First-principles data

compound & method & remark & shortest adatom–Pt bond length at the global-minimum site [angstrom] & vertical adatom height in the most favourable adsorption site, referenced to the clean surface's outermost atom [angstrom] & net Bader charge at the lowest-energy adsorption site [e] & adatom spin moment magnitude (Hirshfeld) at the preferred adsorption site [μ_B] & energy in the hcp hollow less that in the fcc hollow [eV] \\
\hline
isolated Ag adatom on Pt(111) & r2SCAN+rVV10 & the program warned about an electronic state & 2.70 & 2.13 & 0.33 & 0.00 & 0.047 \\